Simulation summary

At the r2SCAN+rVV10 level, F6HgZn2 (space group P-31m) (remark: or more) shows a splitting between the lowest and next conduction bands at the conduction band minimum of 5.00 eV and a smallest splitting between the lowest and next conduction bands near the conduction band minimum of 5.00 eV.